Simulation summary

We ran DFT-r2SCAN on B_O in alpha-alumina (R-3c) and found that its closest boron–oxygen distance, charge state +5 is 1.27 Å, its closest boron–oxygen distance, charge state +4 is 1.34 Å and its displacement of B from the lattice site in charge state +4 is 1.59 Å.
We ran DFT-PBEsol on Al- and Ta-codoped o-ZrO₂ (Pca2₁), Al at 6.25% and Ta at 6.25% of the cation sublattice ((001) thin film, 0% epitaxial strain, one Zr₂₈Al₂Ta₂O₆₄ SQS supercell, lowest unconstrained path found for ferroelectric switching of 32 f.u.) (remark: not checked against measurements) and found that its polarization switching barrier is 22.5 meV per formula unit.
When He trapped at a vacancy of Pd in Pd2Si (P-62m) (the lowest of the inequivalent Pd sites) is calculated with PBEsol on rescaled r2SCAN geometries (remark: not checked against measurements), the log10 of the vacancy concentration per host atom required to trap 50% of the He at 100 °C is -24.1, the log10 of the vacancy concentration per host atom required to trap 50% of the He at 400 °C is -13.6 and the log10 of the vacancy concentration per host atom required to trap 50% of the He at 800 °C is -8.8.
We ran DFT-r2SCAN on Os_Hf in hexagonal hafnium diboride (P6/mmm) (chemical potentials bounded by the elemental phases or spontaneous vacancy formation, competing compounds not considered) (remark: not checked against measurements; may not be converged with the cell's size) and found that its heat of solution of bulk osmium at the Hf-rich limit is 5.50 eV and its heat of solution of bulk osmium at the B-rich limit is 2.29 eV.
We ran RPBE on rescaled rev-vdW-DF2 geometries on O at a subsurface interstitial site of the C54-phase TiSi₂(131) surface terminated by both Si and Ti (with a < b < c, O at 1.4 atoms/nm², most stable configuration at most 2.15 Å beneath the surface) (remark: the same calculation in rev-vdW-DF2 missed its lab check on pure metals; run without spin, though it may be magnetic) and found that its E_abs (O reference: H₂O(g) − H₂(g), exothermic if < 0) is 0.75 eV and its energy relative to adsorbed O is 2.28 eV.
When β-Ga2O3 (C2/m) with V on 4.17% of the Ga sites (1.6×10²¹ cm⁻³) (periodic array of neutral dopants, site beside 6 O, at the undoped r2SCAN lattice, site symmetry m, no spin-orbit coupling) is calculated with TASK on r2SCAN geometries (remark: not checked against measurements), the calculated mean energy of the third-lowest majority-spin V d level in the gap (above the valence band edge) is 3.51 eV, the calculated bottom of the third-lowest majority-spin V d level in the gap (above the valence band edge) is 3.49 eV, the calculated top of the third-lowest majority-spin V d level in the gap (above the valence band edge) is 3.52 eV, the filling of the third-lowest majority-spin V d level in the gap is 0.0 % and the share on V of the third-lowest majority-spin V d level in the gap is 89 %.
We ran r2SCAN+rVV10 on the reaction AsH2C(CH3)3(g) + Cl* → AsHC(CH3)3* + HCl(g) (exchange with a surface group; the molecule's H atom bonds to the surface group's Cl atom, and the rest of the molecule stays on the surface) at a surface Ga atom on otherwise clean GaAs(001)–c(4 × 4)-α (one neighbouring As carries H, the dimer sits mid-block, 1.28 nm² cell) (remark: not checked against measurements) and found that its adsorption energy before reaction, E(adsorbed) − E(separated) is -1.11 eV and its energy of reaction between isolated reactants and isolated products is 0.29 eV.
When the reaction H2O(g) → OH* + H* (dissociative adsorption) at the two atoms of one dimer (bare C and bare C) on otherwise H-covered diamond(001)-2×1 (1.01 nm² slab cell) is calculated with r2SCAN+rVV10, the change in activation energy on including ZPE, with the adsorbed state as the initial state is -0.05 eV, the zero-point energy correction to the transition-state energy relative to the separated reactants is 0.00 eV, the ZPE correction to the adsorption energy of the unreacted adsorbed state is 0.05 eV and the zero-point vibrational energy (ZPVE) correction to the reaction energy of the product relative to the separated reactants is 0.16 eV.